Computed values

Calculations on BaGa4Se7 (Pmn21) with r2SCAN+rVV10 yield an enthalpy of formation of -1.03 eV atom⁻¹.
Calculations on olivine-type Cd2GeO4 (Pnma) with r2SCAN yield an enthalpy of formation of -1.56 eV atom⁻¹.
Calculations on tetragonal ordered Mg<sub>0.75</sub>Zn<sub>0.25</sub>Sc<sub>2</sub>Se<sub>4</sub> (P-4m2) with r2SCAN yield an enthalpy of formation of -1.78 eV atom⁻¹.
Calculations on orthorhombic HfLi<sub>4</sub>S<sub>4</sub> (Pnma) with r2SCAN yield an enthalpy of formation of -1.57 eV atom⁻¹.
With r2SCAN+rVV10, we obtain for triclinic ordered K<sub>0.5</sub>Na<sub>0.5</sub>H<sub>2</sub>N<sub>3</sub>O<sub>9</sub> (P1) an enthalpy of formation of -0.68 eV atom⁻¹.
Calculations on orthorhombic Y<sub>3</sub>Si<sub>4</sub> (Cmcm) with r2SCAN+rVV10 yield an enthalpy of formation of -0.71 eV atom⁻¹.
Calculations on trigonal Li<sub>6</sub>TeS<sub>2</sub> (P-31m) with HSE06 yield an enthalpy of formation of -1.24 eV atom⁻¹.
Calculations on tetragonal Bi<sub>2</sub>TaTi<sub>5</sub> (P4/mmm) with r2SCAN yield an enthalpy of formation of -0.12 eV atom⁻¹.
With r2SCAN, we obtain for orthorhombic PbCs<sub>2</sub>Te<sub>2</sub> (Ibam) an enthalpy of formation of -0.98 eV atom⁻¹.
With r2SCAN+rVV10, we obtain for hexagonal La<sub>3</sub>BaSbTe<sub>3</sub> (P6<sub>3</sub>mc) an enthalpy of formation of -1.81 eV atom⁻¹.
With r2SCAN, we obtain for rhombohedral Ni<sub>4</sub>Sr<sub>6</sub>NaO<sub>15</sub> (R32) an enthalpy of formation of -2.04 eV atom⁻¹.
Calculations on orthorhombic MoHfSi<sub>2</sub> (Pbam) with r2SCAN yield an enthalpy of formation of -0.59 eV atom⁻¹.